Computed values

We ran detailed balance with unit sticking on r²SCAN+rVV10//rev-vdW-DF2 on SiCl₂(CH₃)₂(ads) on Ru(0001) (remark: the same calculation in rev-vdW-DF2 missed its lab check on binding energies) and found that its log10 of the rate constant for desorption in s⁻¹ at 200 °C is 7.1, its log10 of the rate constant for desorption in s⁻¹ at 300 °C is 8.6 and its log10 of the rate constant for desorption in s⁻¹ at 400 °C is 9.7.
We ran detailed balance with unit sticking on optB88-vdW//rev-vdW-DF2 on SiF₃I on Si-terminated h-MoSi₂(101̄1) (remark: the same calculation in rev-vdW-DF2 missed its lab check on binding energies) and found that its log10 of the rate constant for desorption in s⁻¹ at 200 °C is 12.1, its log10 of the rate constant for desorption in s⁻¹ at 300 °C is 12.7 and its log10 of the rate constant for desorption in s⁻¹ at 400 °C is 13.1.
We ran detailed balance with unit sticking on r²SCAN+rVV10//rev-vdW-DF2 on Al(C2H5)2I adsorbed on Al-terminated Al3Ti(110) (remark: the same calculation in rev-vdW-DF2 missed its lab check on binding energies; some starts fell apart, so it may be short-lived) and found that its log10 of the rate constant for desorption in s⁻¹ at 200 °C is 3.3, its log10 of the rate constant for desorption in s⁻¹ at 300 °C is 5.9 and its log10 of the rate constant for desorption in s⁻¹ at 400 °C is 7.6.
When Ru(C6H6)(chd) adsorbed on Ru/Si-terminated CsCl-type RuSi(110) (chd: 1,3-cyclohexadiene) is calculated with detailed balance with unit sticking on r²SCAN+rVV10//rev-vdW-DF2 (remark: the same calculation in rev-vdW-DF2 missed its lab check on binding energies), the log10 of the rate constant for desorption in s⁻¹ at 200 °C is 7.5, the log10 of the rate constant for desorption in s⁻¹ at 300 °C is 9.2 and the log10 of the rate constant for desorption in s⁻¹ at 400 °C is 10.4.
When atomic I adsorbed on Si-terminated ZrSi2(021) (axes c < a < b) is calculated with detailed balance with unit sticking on RPBE//rev-vdW-DF2 (remark: the same calculation in rev-vdW-DF2 missed its lab check on binding energies), the log10 of the rate constant for desorption in s⁻¹ at 200 °C is -11.3, the log10 of the rate constant for desorption in s⁻¹ at 300 °C is -6.9 and the log10 of the rate constant for desorption in s⁻¹ at 400 °C is -3.8.
We ran detailed balance with unit sticking on optB88-vdW//rev-vdW-DF2 on Al(C2H5)2(acac) adsorbed on Al/Co-terminated CoAl(110) (acac: acetylacetonate) (remark: the same calculation in rev-vdW-DF2 missed its lab check on binding energies; the program warned about an electronic state) and found that its log10 of the rate constant for desorption in s⁻¹ at 200 °C is 0.6, its log10 of the rate constant for desorption in s⁻¹ at 300 °C is 4.2 and its log10 of the rate constant for desorption in s⁻¹ at 400 °C is 6.7.
We ran detailed balance with unit sticking on optB88-vdW//rev-vdW-DF2 on SiF₂ adsorbed on the Co/Si termination of CoSi₂(110) (remark: the same calculation in rev-vdW-DF2 missed its lab check on binding energies) and found that its log10 of the rate constant for desorption in s⁻¹ at 200 °C is -2.5, its log10 of the rate constant for desorption in s⁻¹ at 300 °C is 0.8 and its log10 of the rate constant for desorption in s⁻¹ at 400 °C is 3.1.
When CH₃NCH₂ adsorbed on the Hf/N termination of HfN(100) is calculated with detailed balance with unit sticking on r²SCAN+rVV10//rev-vdW-DF2 (remark: the same calculation in rev-vdW-DF2 missed its lab check on binding energies; the program warned about an electronic state), the log10 of the rate constant for desorption in s⁻¹ at 200 °C is -8.5, the log10 of the rate constant for desorption in s⁻¹ at 300 °C is -4.1 and the log10 of the rate constant for desorption in s⁻¹ at 400 °C is -1.0.
When CH₃C(CH₂)OH adsorbed on the Ni/Si termination of NiSi(111) is calculated with detailed balance with unit sticking on optB88-vdW//rev-vdW-DF2 (remark: the same calculation in rev-vdW-DF2 missed its lab check on binding energies), the log10 of the rate constant for desorption in s⁻¹ at 200 °C is 0.5, the log10 of the rate constant for desorption in s⁻¹ at 300 °C is 3.7 and the log10 of the rate constant for desorption in s⁻¹ at 400 °C is 5.9.
We ran detailed balance with unit sticking on rev-vdW-DF2 on HBr surface species on a NbSi₂(101̄2) slab with silicon termination (remark: this method missed its lab check on binding energies) and found that its log10 of the rate constant for desorption in s⁻¹ at 200 °C is 11.9, its log10 of the rate constant for desorption in s⁻¹ at 300 °C is 12.3 and its log10 of the rate constant for desorption in s⁻¹ at 400 °C is 12.5.
We ran detailed balance with unit sticking on r²SCAN+rVV10//rev-vdW-DF2 on HN(CH₃)₂(ads) on Mo(110) (remark: the same calculation in rev-vdW-DF2 missed its lab check on binding energies) and found that its log10 of the rate constant for desorption in s⁻¹ at 200 °C is 2.3, its log10 of the rate constant for desorption in s⁻¹ at 300 °C is 4.8 and its log10 of the rate constant for desorption in s⁻¹ at 400 °C is 6.5.
When HCOOH(ads) on Ni(111) is calculated with detailed balance with unit sticking on rev-vdW-DF2 (remark: this method missed its lab check on binding energies), the log10 of the rate constant for desorption in s⁻¹ at 200 °C is 9.7, the log10 of the rate constant for desorption in s⁻¹ at 300 °C is 10.8 and the log10 of the rate constant for desorption in s⁻¹ at 400 °C is 11.5.
We ran detailed balance with unit sticking on r²SCAN+rVV10//rev-vdW-DF2 on Ir(acac)3/Ir(211) (acac: acetylacetonate) (remark: the same calculation in rev-vdW-DF2 missed its lab check on binding energies) and found that its log10 of the rate constant for desorption in s⁻¹ at 200 °C is -20.8, its log10 of the rate constant for desorption in s⁻¹ at 300 °C is -13.5 and its log10 of the rate constant for desorption in s⁻¹ at 400 °C is -8.3.
We ran detailed balance with unit sticking on r²SCAN+rVV10//rev-vdW-DF2 on Al(Me-amd)(CH3)2 adsorbed on Al/Ir-terminated IrAl(110) (Me-amd: N,N'-dimethylacetamidinate) (remark: the same calculation in rev-vdW-DF2 missed its lab check on binding energies) and found that its log10 of the rate constant for desorption in s⁻¹ at 200 °C is -1.5, its log10 of the rate constant for desorption in s⁻¹ at 300 °C is 2.4 and its log10 of the rate constant for desorption in s⁻¹ at 400 °C is 5.2.
We ran detailed balance with unit sticking on optB88-vdW//rev-vdW-DF2 on CH3NH2 adsorbed on Al/Rh-terminated RhAl(110) (remark: the same calculation in rev-vdW-DF2 missed its lab check on binding energies) and found that its log10 of the rate constant for desorption in s⁻¹ at 200 °C is 5.6, its log10 of the rate constant for desorption in s⁻¹ at 300 °C is 7.4 and its log10 of the rate constant for desorption in s⁻¹ at 400 °C is 8.7.
We ran detailed balance with unit sticking on optB88-vdW//rev-vdW-DF2 on H₂O surface species on a NiSi₂(111) slab with silicon termination (remark: the same calculation in rev-vdW-DF2 missed its lab check on binding energies) and found that its log10 of the rate constant for desorption in s⁻¹ at 200 °C is 12.9, its log10 of the rate constant for desorption in s⁻¹ at 300 °C is 13.1 and its log10 of the rate constant for desorption in s⁻¹ at 400 °C is 13.3.